{"compound": "Al4AsSb3", "space_group": "P-4m2, no. 115", "method": "DFT-LDA", "hole effective mass (harmonic mean over directions) [m0]": 0.183}
{"compound": "β-brass (CuZn)", "method": "GGA-PBEsol", "electron-phonon resistivity at 300 K [uOhm cm]": 4.4, "experimental value": "resistivity = 5 μΩ cm"}
{"compound": "TiCd", "space_group": "P4/nmm", "system": "+3% biaxial strain in the (001) plane, other dimensions held", "method": "PET-MAD-S 1.6 (machine-learned potential)", "total energy per atom referenced to zero strain [meV atom⁻¹]": 18.47, "mean in-plane normal stress in the tension-positive convention [GPa]": 4.805}
{"compound": "CaCrSe4", "space_group": "I41/amd, no. 141", "method": "GGA-PBEsol", "average volume per atom [Å^3/atom]": 27.1}
{"compound": "NaZn3", "space_group": "Pm-3m, no. 221", "method": "GGA-PBEsol", "remark": "without LO-TO splitting", "highest phonon wavenumber at q = 0 (without LO–TO splitting) [1/cm]": 242}
{"compound": "zinc-blende InP", "space_group": "F-43m", "system": "-1.5% biaxial strain in the (001) plane, other dimensions held", "method": "DFT-LDA", "total energy per atom referenced to zero strain [meV atom⁻¹]": 5.715, "mean in-plane normal stress in the tension-positive convention [GPa]": -2.541}
{"compound": "TaMo", "space_group": "P4/nmm", "method": "EAM (force field)", "average volume per atom [Å^3/atom]": 16.7}
{"compound": "MoVC", "space_group": "P3m1, no. 156", "system": "at the lattice parameters of TaVC", "method": "GGA-PBEsol", "incompressibility [GPa]": 183}